Computed values

- Ba2GdTaO6 (Fm-3m): r²SCAN 300 K effective density of valence-band states NV 1.2e+20 per cm³, VB1–VB2 splitting in the spin channel of the VBM 0.00 eV, absolute energy difference between the majority- and minority-spin VBMs 0.15 eV
- CsBaMnO₄ (Pnma): r²SCAN+U 300 K effective density of valence-band states NV 4.9e+20 per cm³, VB1–VB2 splitting in the spin channel of the VBM 0.00 eV, absolute energy difference between the majority- and minority-spin VBMs 1.28 eV
- K₅PuO₆ (C2/m): r²SCAN 300 K effective density of valence-band states NV 7.1e+20 per cm³, VB1–VB2 splitting in the spin channel of the VBM 0.00 eV, absolute energy difference between the majority- and minority-spin VBMs 0.06 eV
- Ce₂PoO₂ (I4/mmm): r²SCAN 300 K effective density of valence-band states NV 1.2e+20 per cm³, VB1–VB2 splitting in the spin channel of the VBM 0.19 eV, absolute energy difference between the majority- and minority-spin VBMs 1.10 eV